Computed values

Within PBEsol, Co9AgCu2 in P-1 (-1.5% biaxial strain in the (001) plane) is found to have a total magnetic moment per atom of 1.24 μ_B/atom.